formula & space group & functional & theoretical SOC-corrected band gap [eV] \\
\hline
La$_3$Ni$_8$Au & R3m & r²SCAN & 0.00 \\
Rb2Sc2Bi2S & I4/mmm & HSE06 & 0.00 \\